cubic InPtNiRu (F-43m)
functional: MACE-MPA-0 (machine-learned potential)
remark: without LO-TO splitting
highest Γ-point phonon frequency: 180 1/cm

tetragonal Mg8RhU2 (P4/mmm)
functional: PET-OMat-S (machine-learned potential)
remark: without LO-TO splitting
highest Γ-point phonon frequency: 284 1/cm

triclinic BiSn$_{4}$Ag$_{2}$Ni$_{6}$Sb (P1)
functional: PET-OMat-S (machine-learned potential)
remark: without LO-TO splitting
highest Γ-point phonon frequency: 238 1/cm

trigonal Ni$_{2}$RhCo$_{3}$ (P3m1)
functional: MACE-MPA-0 (machine-learned potential)
remark: without LO-TO splitting
highest Γ-point phonon frequency: 253 1/cm

trigonal CdGaCsCl$_{6}$ (P312)
functional: MACE-MPA-0 (machine-learned potential)
remark: without LO-TO splitting
highest Γ-point phonon frequency: 265 1/cm

BaVI4 (P2/m)
functional: PET-OMat-S+D3(BJ) (machine-learned potential)
remark: without LO-TO splitting
highest Γ-point phonon frequency: 181 1/cm

tetragonal Co$_{4}$Ti$_{3}$ (I4/mmm)
functional: SevenNet-l3i5 (machine-learned potential)
remark: doubtful: it relaxed to a cell whose proportions differ from the given one's by over 8%; without LO-TO splitting
highest Γ-point phonon frequency: 275 1/cm

monoclinic AlInSc$_{2}$N$_{4}$ (Cm)
functional: PET-OMAD-S+D3(BJ) (machine-learned potential)
remark: without LO-TO splitting
highest Γ-point phonon frequency: 655 1/cm